DFT results

DFT (r2SCAN) run on unsupported ML h-BN, recoil ejection of B from the surface, kicked atom B, the highest in the slab, with 3 B-N bonds to the surface, launched at 50° to the outward surface normal, azimuth random among open directions, cell area 4.06 nm², 0 K finished: mean length of its B-N bonds to the surface (before the kick) = 1.44 Å, Bader charge of the kicked B (before the kick) = 2.22 e, mean Bader charge of the N bonded to it (before the kick) = -2.22 e